Simulation summary

crystal	case	theory	remark	⁶⁷Zn quadrupole coupling C_Q (eQV_zz/h) [MHz]
amorphous InGaZnO4 of low density (5.24 g/cm³)	Zn atom (bonded to 4 O at 1.95 to 2.08 Å), defect-free, quenched sample 6	r²SCAN with semicore states	such values missed their lab check; a learned potential made the glass	-19.2